Formula & Symmetry & System & Method & Remark & Result \\
\hline
O vacancy close to the Si(111)/SiO$_2$ interface & - & 4.5 Å into the amorphous SiO2 from interface 1, at a site bonded to 2 Si & HSE06 & one site in one model; this method missed its lab check & isotropic 29Si hyperfine parameter at the most spin-polarized atom in charge state +1 -1111.0 MHz \\
OH-terminated m-HfO$_2$(001) (7.6 bridging OH nm⁻²) & - & surface O atom (bonded to 2 Hf, and to N of the adsorbate; accepting an H bond from O; 0.2 Å below the adsorbate-free surface's top heavy atom) beside reacted NF3 (split into NO (with O from the slab, on O) and 3 × F (on Hf)), coverage 0.95 per nm² & r²SCAN on r²SCAN+rVV10 geometries & other products may be lower & ground-state Bader charge of O -0.94 e \\
monoclinic indium gallium zinc oxide & P2/m, no. 10 & N–vacancy defect pair ($\mathrm{N_{O}}$–$\mathrm{V_{Zn}}$), with its cations ordered, on the O site with 2 Ga + 2 Zn neighbours at a mean 2.03 Å, net spin 0 μB at charge -1 and 1 μB at charge -2, in a metastable form at charge -1 & HISS & one charge is never the lowest (negative U); a lower electronic state was found; such barriers missed their lab check, and real ones can be far lower & classical electron capture barrier at charge -1 from the configuration coordinate diagram 0.81 eV; electron capture barrier from Marcus theory (initial charge state -1) 1.06 eV; classical barrier to hole trapping by the defect in charge state -2, from configuration-coordinate curves 0.01 eV; activation barrier for capture of a hole at charge -2, Marcus model 0.00 eV \\
a-InZnO (In:Zn = 1:5) & - & In atom (bonded to 5 O; to 6 O without the defect; 2.56 Å from the defect) at an O vacancy holding one H (charge -1; as H on metal; the missing O was bonded to 2 In and 1 Zn; nearest metals In at 1.7 Å, Zn at 1.8 Å, In at 2.6 Å, Zn at 2.8 Å and In at 3.0 Å) & r²SCAN & such values missed their lab check, which had only other elements; a learned potential made the glass; it may ionize in a larger cell; metals trap two of the electrons, and in HSE06 such forms are almost never as stable as charge +1 & C_Q(¹¹⁵In) 251 MHz; EFG asymmetry parameter η 0.47 \\
HfSiO4 & I41/amd & La on Hf's site, charge 0, spin 1/2, about C1 symmetry, nucleus: Si with 4 O at 1.61 to 1.66 Å, 2.85 Å from the atom with the most spin & HSE06 & the defect's images may have set the spin's place; the isotropic part lacks core polarization & smallest-magnitude principal value of the ²⁹Si hyperfine tensor 11.5 MHz; middle principal silicon-29 HFC value by magnitude 12.9 MHz; largest-magnitude principal component of A(²⁹Si) 13.3 MHz \\
gas-phase proton-transfer reaction MoCl$_4$ + PH$_3$ → Mo(PH$_2$)Cl$_3$ + HCl & - & - & PBE0-D3(BJ)//ωB97X-D3(BJ) & the same calculation in ωB97M-V missed its lab check on activation energies & enthalpy of activation at 298 K (triplet pathway, from separated reactants) 69.9 kJ mol⁻¹ \\
3C-gallium monophosphide & - & interstitial Mn atom ($\mathrm{Mn_{i}}$), in the lowest form on its migration path & GGA-PBEsol & not checked against measurements & ΔV$_{rel}$ (q = +2, E$_F$ = E$_V$) 13.8 Å^3; relaxation volume in charge state +2 with the Fermi level at the conduction band minimum 7.0 Å^3 \\
a-GaZnO (Ga:Zn = 1:5) & - & Zn atom (bonded to 4 O; to 5 O without the defect; 2.21 Å from the defect) at an O vacancy holding two H (charge 0; as two H on metals; the missing O was bonded to 1 Ga and 3 Zn; nearest metals Ga at 1.6 Å, Zn at 2.1 Å, Zn at 2.2 Å, Zn at 3.0 Å and Zn at 3.5 Å) & LAK on r²SCAN geometries & such values missed their lab check; a learned potential made the glass; includes a lasting rearrangement of the glass & ⁶⁷Zn C_Q -37.2 MHz \\